Simulation summary

trigonal Zn₂STe in P3m1, neutral Zn-site vacancy (site 4 of 8), 48-atom simulation cell
functional: N12
remark: doubtful
net spin moment of the cell: 0.322 μB
largest spin moment on one atom: 0.050 μB

Sc2CuSe in P21/m, Te substituting for Se, 1 in 8
functional: LDA
density of states within about 0.4 eV of the Fermi level: 0.784 states/eV per atom

trigonal Mg₃Cd₂ZnS₆ in P3m1, neutral Zn-site vacancy, 48-atom supercell, elemental reference states
functional: r²SCAN+D4
remark: doubtful: it includes the strain energy of another functional's geometry
defect formation energy: 4.77 eV

orthorhombic Hf₂Ti₂MoIr₃ in F222
functional: r²SCAN
density: 14.42 g/cm³
mean distance to the nearest neighbour: 2.757 Å
mean distance from Ti to its 14 nearest neighbours: 2.944 Å
mean distance from Hf to its 14 nearest neighbours: 2.944 Å

cubic VCrMnGe in F4̄3m
functional: PBEsol
remark: doubtful
elastic constant C12: 181.0 GPa
elastic constant C44: 124.3 GPa
largest spin moment on one atom: 1.311 μB
Poisson's ratio (Hill average): 0.315
longitudinal speed of sound in a polycrystal: 6.577 km/s
transverse speed of sound in a polycrystal: 3.418 km/s

chalcopyrite zinc germanium diarsenide in I4̄2d, Ta incorporated on the Zn sublattice, sublattice concentration 1/8
functional: WC
remark: doubtful: the moment doesn't fit the electron count, so bands are partly filled on this k-mesh
calculated gap between filled and empty levels: 0.000 eV

tetragonal Sc₂Pt₉Zn in P4/mmm, neutral H interstitial defect, 24-atom simulation cell
functional: MVS
density of states within about 0.4 eV of the Fermi level: 0.571 states/eV per atom

monoclinic Cd₂HgZn₃Se₆ in Cm, neutral Se-site vacancy (next to 2 Cd and 2 Zn), 36-atom simulation cell
functional: HSE06
calculated widest gap near the Fermi level: 1.644 eV
calculated gap between filled and empty levels: 1.644 eV

tetragonal CrFe₂AlC in P4/mmm, Mn incorporated on the Fe sublattice, sublattice concentration 1/12
functional: PBEsol
density of states within about 0.4 eV of the Fermi level: 0.872 states/eV per atom
spin polarisation near the Fermi level: -12.94 %
net spin moment of the cell: 16.3 μB
largest spin moment on one atom: 1.055 μB

3R-silver indium oxide, Pd incorporated on the In sublattice, sublattice concentration 1/7
functional: PET-OMat-S (machine-learned potential)
substitution energy: 3.23 eV

monoclinic In₅NP₃As in Cm, (010) face, film thickness 6.1 Å
functional: HISS
calculated smallest direct gap: 1.885 eV

monoclinic HfTaSeS₃ in Pm
functional: rVV10
density of states within about 0.4 eV of the Fermi level: 0.392 states/eV per atom

tetragonal LaRhAsO in P4/nmm, (100) face, film thickness 4.1 Å
functional: PBEsol
density of states within about 0.2 eV of the Fermi level: 0.862 states/eV per atom

cubic ScIrCoSn in F4̄3m, (110) face, film thickness 4.4 Å
functional: r²SCAN
net moment: 0.24 μB/atom

orthorhombic Ti₂Ru in Cmcm, (010) face, film thickness 19.8 Å
functional: PET-OMAD-S (machine-learned potential)
surface energy: 2.34 J/m2

orthorhombic boron monoselenide (BSe) in Fmm2, sheet, 2L
functional: r²SCAN+D3(BJ)
remark: doubtful
mean electron mass: 0.31 m_e